[r2SCAN+rVV10] hydroxyl-terminated monoclinic HfO2(-111) with 2.3 terminal and 2.3 bridged OH per nm², band of the skeletal bend at W bonded to five F and two O (mixed with the skeletal bend at Hf bonded to F and six O; one mode per cell) at the reacting site after the step O-H* + WF6 → O-WF5* + HF, A_cell = 1.3 nm² (remark: such values missed their lab check in r2SCAN+rVV10; other bonds also changed, which the equation doesn't show; the product may have lower forms; less sure, as it couples to atoms that were held): wave number (harmonic) = 318 1/cm, harmonic wavenumber with deuterium substituted for hydrogen = 317 1/cm
[rev-vdW-DF2 on r2SCAN+rVV10 geometries] vitreous Zn2SiO4, reaction Si-O + NH3 → Si-NH2 + H-O of one molecule with one Si-O bond, one site chosen for a low-lying TS, bond length 1.6 Å, attacked Si neighbors: 4 O, leaving O neighbors: 1 Si + 1 Zn, Si–O–Zn angle: 109° (remark: barely checked against measurements; a learned potential made the glass; other bonds change too; probably about 0.2 eV too low, to judge by coupled cluster on molecules; the search is unsure in glasses with a metal; includes the molecule's move from another atom, where it may react more easily; leaves out any barrier to the bond's final parting): activation energy relative to the molecule's lowest-energy state next to the bond = 1.06 eV
[r2SCAN] hcp Ru(0001) / W-terminated W5Si3-type W5Si3(110) junction, stack order bottom → top, 16:3 coincidence-lattice match, strained by at most 0.9%, twist angle 9° between consecutive crystals' close-packed rows (remark: an idealized interface; the two crystals' first layers interlock; a lower structure may exist): d_int between the lower Ru and the upper W5Si3 = 0.16 Å
[PW6B95-D3(BJ)//ωB97X-D3(BJ)] the gas-phase oxidative addition Mo(C6H6)(CO)2 + CH3CH2I → Mo(C2H5)(C6H6)I(CO)2 (remark: the same calculation in ωB97M-V missed its lab check on transition metals' reaction enthalpies; the path may end in a higher isomer of the product): H(products) − H(reactants) at 298 K = -142.6 kJ/mol
[r2SCAN] Cl-doped MgZnO2 (Pmc2₁), 3.12% Cl_O, 1.3×10²¹ cm⁻³, ordered alloy, periodic array of neutral dopants, site beside 2 Mg and 2 Zn, at the undoped r2SCAN lattice, site symmetry m, no spin-orbit coupling (remark: not checked against measurements; another form is close in energy, and other methods may prefer it): Fermi-surface band velocity as a fraction of the undoped band's, corrected for folding by the dopant superlattice = 0.99, spectral weight retained by the unfolded band at E_F = 98 %, relative Cl weight in the band's Fermi-surface states = 1.7 %, fraction of the band on the replaced host atom prior to doping, at the Fermi surface = 2.1 %
[r2SCAN+rVV10] wurtzite ZnS alloyed with Mg at 41.7% of the cation sites, 0 GPa, one Zn28Mg20S48 quasirandom supercell, spatially uniform +P to −P switching through P6_3/mmc: ferroelectric polarization P_s along c, half of the total reversal 2P_s = 60.4 μC/cm2, average relative displacement of anions and cations on polarization reversal = 1.567 Å, effective anion charge averaged over the switching path = -1.99 e
[PBE0-D3(BJ)/SMD//B3LYP-D4] aqueous cleavage of the Ga-O bond of Ga(OH)2(H2O)-OIn(OH)2(H2O) (a cluster model of an oxide of In, Ga, Zn or Sn, such as IGZO or ITO) by HF2⁻, 3 added explicit waters, c(etchant) = 1 mol/L, via initial addition of the new group to the metal (remark: this method missed its lab check; rough, as its top isn't a saddle; the metal has fewer neighbors than in many solids, so may react far more easily than its film; the metal may hold too few waters; ωB97M-V's barriers on metals are below measured ones; forms with a further bridge, which can be much lower, were left out): maximum Gibbs energy rise from the reactants or any minimum to a later transition state at 25 °C = 23.9 kJ/mol, decadic logarithm of the Eyring–Polanyi rate per bond in s⁻¹ at 25 °C with etchant at 1 mol dm⁻³ = 8.6
[RPBE] a 2-atom Nb cluster on bare TiC(100), lowest form found, unreacted with the surface (remark: the same calculation in r2SCAN+rVV10 missed its lab check): −E_form per atom of the adsorbed cluster, relative to isolated adatoms (positive = stable) = 0.44 eV, detachment energy of one atom to an isolated adatom = 0.89 eV, energy per metal atom referenced to the bulk phase of the metal = 1.67 eV, binding energy per atom relative to free atoms (positive = bound) = 4.71 eV